Computed values

Compound & Symmetry & System & Functional & Remark & Result \\
\hline
Mo$_{2}$Ti$_{2}$CN & Pm, monoclinic & - & rev-vdW-DF2 & - & density of states within about 0.2 eV of the Fermi level 0.590 states/eV per atom \\
iridium platinum palladium silicide Ir$_{2}$Pt$_{3}$PdSi$_{3}$ & Amm2, orthorhombic & - & BLYP & - & density of states within about 0.2 eV of the Fermi level 0.446 states/eV per atom \\
Mn-Cd compound MnCd & Pm$\bar{3}$m, cubic & - & r2SCAN meta-GGA & not the ground state & density of states within about 0.2 eV of the Fermi level 0.426 states/eV per atom; mean Fermi velocity 8.170 10⁵ m/s; spin polarisation near the Fermi level -40.52 %; largest spin moment on one atom 4.097 μB \\
Se & C2/m, monoclinic & at 6 GPa & DFT (PBE) & doubtful & density of states within about 0.2 eV of the Fermi level 0.157 states/eV per atom \\
Pt3Pd3GeSi2 & P-62m & - & DFT (PBE) & - & density of states within about 0.2 eV of the Fermi level 0.195 states/eV per atom \\
lithium tin carbide Li$_{2}$Sn$_{2}$C$_{3}$ & R3m, rhombohedral & -0.8% biaxial strain in the (0001) plane & r2SCAN meta-GGA & - & density of states within about 0.2 eV of the Fermi level 0.292 states/eV per atom \\
ScAlGeO & R$\bar{3}$m, rhombohedral & - & LAK & - & density of states within about 0.2 eV of the Fermi level 0.100 states/eV per atom \\
Pd$_{2}$Ni$_{2}$GeSi$_{3}$ & Pm, monoclinic & -0.5% biaxial strain in the (001) plane & LAK & - & density of states within about 0.2 eV of the Fermi level 0.319 states/eV per atom \\
Ir-Ni-Cu-Ga compound IrNiCu$_{4}$Ga$_{4}$ & P4mm, tetragonal & -2.25% uniaxial strain along [001], other dimensions held & DFT (PBE) & - & density of states within about 0.2 eV of the Fermi level 0.431 states/eV per atom \\
TiMo3N4 & P2/m & - & r2SCAN meta-GGA & - & density of states within about 0.2 eV of the Fermi level 0.420 states/eV per atom \\
Pt-Au compound PtAu & P4/mmm, tetragonal & +0.5% biaxial strain in the (110) plane & DFT (PBEsol) & - & density of states within about 0.2 eV of the Fermi level 0.816 states/eV per atom; mean Fermi velocity 4.919 10⁵ m/s; energy relative to the unstrained cell 0.336 meV/atom; mean in-plane stress, positive in tension 0.604 GPa \\
tantalum zirconium nitride TaZrN$_{2}$ & P$\bar{6}$m2, hexagonal & on the lattice of HfZrN2 & DFT (PBE) & - & density of states within about 0.2 eV of the Fermi level 0.465 states/eV per atom \\